{"compound": "α-quartz SiO2(10-10) with 7.6 vicinal silanols per nm²", "system": "recoil ejection of H from the surface, outermost H coordinated to 1 O of the surface, kicked straight out along the normal, lateral cell area 1.31 nm², 0 K", "method": "r²SCAN", "pre-recoil H–O bond distance between the kicked species and the surface [Å]": 0.98, "q_Bader of the kicked H (before the kick) [e]": 0.71, "mean partial charge from Bader analysis on the oxygen attached to it before momentum transfer [e]": -1.51}